DFT results

[r2SCAN meta-GGA] ZnAlON (Pmc21, no. 26): stiffness matrix element C11 = 298 GPa, stiffness matrix element C12 = 126 GPa, stiffness matrix element C13 = 99.4 GPa, stiffness matrix element C22 = 265 GPa, stiffness matrix element C23 = 84.7 GPa, stiffness matrix element C33 = 287 GPa
[r2SCAN meta-GGA] zinc molybdenum oxide ZnMo2O7 (P21, no. 4): stiffness matrix element C44 = 5.6 GPa, stiffness matrix element C55 = 12.7 GPa, stiffness matrix element C66 = 7.4 GPa, stiffness matrix element C15 = -3.0 GPa, stiffness matrix element C25 = 1.6 GPa, stiffness matrix element C35 = -5.7 GPa